First-principles data

With r2SCAN+rVV10, we obtain for Ra2HgO2I2 in C2/m a nearest neighbours (Hg–O) of 2.01 Å, a nearest neighbours (Ra–O) of 2.68 Å and a nearest neighbours (Hg–I) of 3.59 Å.
With r²SCAN, we obtain for VNiAs in Pnma (remark: metallic, and in good metals electrons carry most of the heat) a bulk over shear modulus of 1.99, a longitudinal sound speed of 5.76 km/s, a transverse sound speed of 3.16 km/s, a mean sound speed of 3.53 km/s, a Debye temperature of 444 K and a minimum lattice thermal conductivity of 1.2 W/(m K).
With r2SCAN+U, we obtain for Ba6La2Fe4O15 in Cc a hole mass (at 2° from a) of 8.4 m_e, a hole mass (at 2° from the normal to the ab plane) of 18 m_e and a hole mass (along b) of 22 m_e.
Calculations on (H5O2)2(SO4) in P-421c with r2SCAN+rVV10 yield an energy above hull of 0.0 meV/atom, a cohesive energy of 3.74 eV/atom and a density of 1.68 g/cm³.
Calculations on BaPb2O2S in P21/m with r2SCAN+rVV10 yield a mean electron effective mass of 0.61 electron masses.
Calculations on Zr2SiAsSe2 in P-4m2 with r2SCAN+rVV10 yield an elastic constant (C11) of 183 GPa, an elastic constant (C12) of 89.4 GPa, an elastic constant (C13) of 78.9 GPa, an elastic constant (C33) of 133 GPa, an elastic constant (C44) of 73.5 GPa and an elastic constant (C66) of 88.5 GPa.
Calculations on C30H30CoN4O10 in P-1 with r2SCAN+rVV10 yield a magnetisation of 0.051 T.
With r²SCAN, we obtain for DyPd2Si2 in I4/mmm an interband ε2 (0.5 eV) of 35, an interband ε2 (0.75 eV) of 36, an interband ε2 (1 eV) of 30, an interband ε2 (1.25 eV) of 20, an interband ε2 (1.5 eV) of 14 and an interband ε2 (2 eV) of 11.
Calculations on Ba2Sr2Pt in P4/mmm with r²SCAN yield a colour CIELAB (L*) of 80, a colour CIELAB (a*) of -1, a colour CIELAB (b*) of 35 and a colour CIELAB (C*) of 35.
Calculations on Cs4HfSe4 in I-42m with r2SCAN+rVV10 yield a mean Bader basin volume (Cs) of 41.1 Å³, a mean Bader basin volume (Hf) of 15.1 Å³ and a mean Bader basin volume (Se) of 47.5 Å³.
With r²SCAN, we obtain for Ti2TaNi2Al5 in P4/mbm a colour CIELAB (L*) of 78, a colour CIELAB (a*) of 0.00, a colour CIELAB (b*) of 10 and a colour CIELAB (C*) of 10.
With r2SCAN+rVV10, we obtain for Pu4C2Br5 in C2/m a site moments (C) of -0.10 μB.
Calculations on PdCu2Au in I4/mmm with r²SCAN yield a mean interband ε2 from 800 to 2500 nm of 16.
With r²SCAN, we obtain for KAsH2 in Pmmn a mean Bader basin volume (K) of 23.4 Å³, a mean Bader basin volume (As) of 42.5 Å³ and a mean Bader basin volume (H) of 10.3 Å³.
Calculations on ZrAl2B28 in P1 with r²SCAN yield a nearest neighbours (B–B) of 1.71 Å, a nearest neighbours (Al–B) of 2.02 Å and a nearest neighbours (Zr–B) of 2.48 Å.
With r2SCAN+rVV10, we obtain for K4Au2SbP in Amm2 a formation energy of -0.57 eV per atom.